Calculated properties

## tetragonal SrTiO3, Mn atom occupying a Ti lattice site (MnTi), total spin moment of 3 μB in the 0 charge state and 4 μB in the -1 charge state
hybrid DFT (HSE06) results
remark: depends on the cell's size; may include a distortion of the host itself
mass-weighted displacement ΔQ between charge states 0 and -1: 2.32 amu^½ Å
largest atomic displacement between the 0 and -1 charge states: 0.23 angstrom

## monoclinic ZrO2, As atom occupying an O lattice site (AsO), O site surrounded by 3 Zr atoms averaging 2.09 Å away, m_tot(q = +2) = 1 μB, m_tot(q = +1) = 0 μB
DFT (r2SCAN) results
remark: it has rearranged away from the named sites; one charge is never the lowest (negative U)
mass-weighted displacement ΔQ between charge states +2 and +1: 3.67 amu^½ Å
largest atomic displacement between the +2 and +1 charge states: 0.30 angstrom

## ordered Hf0.5Zr0.5O2 (Pc, #7), pair made of an O vacancy and a Ga atom occupying a Hf lattice site (VO–GaHf), at an O site coordinated by 2 Hf and 1 Zr (mean distance 2.11 Å), magnetic moment 1 μB in charge state +2 and 0 μB in charge state +1
HISS results
mass-weighted displacement ΔQ between charge states +2 and +1: 3.62 amu^½ Å
largest atomic displacement between the +2 and +1 charge states: 0.30 angstrom

## near-interface H interstitial at SiO2 on GaN(1-100), on the a-SiO2 side, 3.5 Å from interface 2, bonds: 1 O at charge +1, 1 Si at charge -1
hybrid DFT (HSE06) results
remark: one site in one model; its depth differs with its charge; this method missed its lab check; includes rebonding
mass-weighted displacement ΔQ between charge states +1 and -1: 8.8 amu^½ Å

## cubic diamond (C), substitutional Li dopant (LiC), total spin moment of 1 μB in the -2 charge state and 0 μB in the -3 charge state
DFT (r2SCAN) results
remark: an unsure charge correction
mass-weighted displacement ΔQ between charge states -2 and -3: 0.59 amu^½ Å
largest atomic displacement between the -2 and -3 charge states: 0.16 angstrom

## an O vacancy near the interface of amorphous SiO2 on monolayer MoS2, 3.2 Å into the amorphous SiO2 from interface 2, at a site bonded to 2 Si
HSE06+D3(BJ) results
remark: one site in one model; one charge is only metastable; not converged with the cell's size; this method missed its lab check; includes rebonding
mass-weighted displacement ΔQ between charge states +2 and 0: 17.1 amu^½ Å

## 4H-SiC (P63mc, #186), pair made of a C vacancy and a P atom occupying a C lattice site (VC–PC), hk configuration on C sites, total magnetic moment 0 μ_B for q = +1 and 1 μ_B for q = 0
DFT (r2SCAN) results
remark: one charge is never the lowest (negative U)
mass-weighted displacement ΔQ between charge states +1 and 0: 2.17 amu^½ Å
largest atomic displacement between the +1 and 0 charge states: 0.28 angstrom

## β-Ga2O3, pair made of a Ga vacancy and a Zr atom occupying a Ga lattice site (VGa–ZrGa), on the 4-fold O-coordinated Ga site (mean Ga–O 1.84 Å) and the 6-fold O-coordinated Ga site (mean Ga–O 2.00 Å), magnetic moment 1 μB in the -1 charge state and 0 μB in the -2 state, metastable configuration for charges -1 and -2
DD-r²SCAN results
remark: one charge is never the lowest (negative U)
mass-weighted displacement ΔQ between charge states -1 and -2: 2.44 amu^½ Å
largest atomic displacement between the -1 and -2 charge states: 0.18 angstrom

## alpha-quartz SiO2 (P3221), C on Si's site next to a vacancy of O, net spin 0 μB at charge 0 and 1 μB at charge -1, in a metastable form at charge -1
HISS results
mass-weighted displacement ΔQ between charge states 0 and -1: 5.19 amu^½ Å
largest atomic displacement between the 0 and -1 charge states: 0.58 angstrom

## α-Al2O3 (R-3c, #167), pair made of a H interstitial and a C atom occupying an O lattice site (H_i–C_O), N↑ − N↓ equivalent to 1 μB at q = +2 and 0 μB at q = +1, higher-lying local minimum at q = +2
DFT (r2SCAN) results
remark: one charge is never the lowest (negative U)
mass-weighted displacement ΔQ between charge states +2 and +1: 1.81 amu^½ Å
largest atomic displacement between the +2 and +1 charge states: 0.45 angstrom

## monoclinic HfO2 (P21/c), C on O's site next to La on Hf's site, on the O site with 4 Hf neighbours at a mean 2.20 Å, net spin 0 μB at charge -1 and 1 μB at charge -2, in a metastable form at charge -2
DD-r²SCAN results
mass-weighted displacement ΔQ between charge states -1 and -2: 5.65 amu^½ Å
largest atomic displacement between the -1 and -2 charge states: 0.53 angstrom

## InP, Tc atom occupying an In lattice site (TcIn), total spin moment of 2 μB in the +2 charge state and 1 μB in the +1 charge state
hybrid DFT (HSE06) results
mass-weighted displacement ΔQ between charge states +2 and +1: 1.44 amu^½ Å
largest atomic displacement between the +2 and +1 charge states: 0.04 angstrom